Simulation summary

We ran GW (G0W0@PBEsol) on Ge5Si7 (space group P-4m2) and found that its calculated widest gap near the Fermi level is 0.676 eV and its calculated gap between filled and empty levels is 0.676 eV.
We ran PBEsol on the Zn_Al defect in Ni7Al (space group Fm-3m) (1 in every 4 substituted) and found that its substitution energy is 1.10 eV.